Q: What does r2SCAN give for NiSc2Si3 [Fmmm]?
A: The electric field gradient (EFG) Vzz at nickel nuclei is -1.02 ×10²¹ V/m², the Ni-site field-gradient asymmetry parameter is 0.01, the Ni quadrupolar coupling magnitude is 3.99 MHz and the position of the highest-frequency peak in the nickel NQR spectrum is 1.99 MHz.

Task: estimate the r2SCAN result for Zn4Au8Sr [I4/mmm].
Answer: electric field gradient (EFG) Vzz at strontium nuclei 1.59 ×10²¹ V/m², Sr-site field-gradient asymmetry parameter 0.00, Sr quadrupolar coupling magnitude 11.7 MHz, position of the highest-frequency peak in the strontium NQR spectrum 1.96 MHz, electric field gradient (EFG) Vzz at zinc nuclei 3.24 ×10²¹ V/m² and Zn-site field-gradient asymmetry parameter 0.63

Task: estimate the r²SCAN+rVV10 result for AlAgCl5 [C2/c].
Answer: electric field gradient (EFG) Vzz at silver nuclei -6.03 ×10²¹ V/m², Ag-site field-gradient asymmetry parameter 0.21, electric field gradient (EFG) Vzz at aluminum nuclei -1.48 ×10²¹ V/m², Al-site field-gradient asymmetry parameter 0.41, Al quadrupolar coupling magnitude 5.25 MHz and position of the highest-frequency peak in the aluminum NQR spectrum 1.53 MHz

Task: estimate the r2SCAN result for NbNi5 [F-43m].
Answer: electric field gradient (EFG) Vzz at niobium nuclei 0.00 ×10²¹ V/m²